Crystal  Symmetry  Functional  Remark  net magnetic moment μ [μB per atom]
trigonal TlThNS  P-3m1  DFT-HSE06  -  0.00
tetragonal RhCuH₂  P-4m2  DFT-r2SCAN  -  0.00
rhombohedral IrTe  R-3m  DFT-r2SCAN  -  0.00
TlAsO3  P-31m  DFT-HSE06  -  0.00
orthorhombic Bi₂S₂IBr  Pmm2  r²SCAN+rVV10  -  0.00
KLiBe2F6  P42/n  r²SCAN+rVV10  -  0.00
MgNiN  P-6m2  DFT-r2SCAN  -  0.00
hexagonal NaBaLaI₃Br₃  P-6  r²SCAN+rVV10  -  0.00
BaPtBi  P213  DFT-PBEsol  -  0.00
tetragonal CaMgPd₂  P4/mmm  DFT-r2SCAN  -  0.00
cubic Zn₃Sb₄O₆F₆  I-43m  DFT-r2SCAN  -  0.00
cubic BAs  F-43m  DFT-r2SCAN  -  0.00
rhombohedral TeCl₃F₃  R3  r²SCAN+D4  -  0.00
rhombohedral Ba₃Co(CN)₃  R-3c  DFT-r2SCAN  -  0.00
sinoite (Si₂ON₂)  -  DFT-r2SCAN  -  0.00
hexagonal Li₂NiN  P6/mmm  r²SCAN+rVV10  the magnetic order is undecided  0.02
tetragonal Na₃SrNiGe  P4/nmm  DFT-PBEsol  -  0.00
hexagonal CaAgSb  P6₃mc  DFT-r2SCAN  -  0.00
tetragonal TaMoN  P4/nmm  DFT-r2SCAN  -  0.00
tetragonal InPb  I4₁/amd  DFT-r2SCAN  -  0.00
orthorhombic Ca₃Zn₂Ga₂  Immm  r²SCAN+rVV10  -  0.00
tetragonal PdIBr  I4₁  r²SCAN+rVV10  -  0.00
cubic Na₃BiTe₄  I-43m  r²SCAN+rVV10  -  0.00
rhombohedral K₄TiOS₃  R3m  DFT-HSE06  -  0.00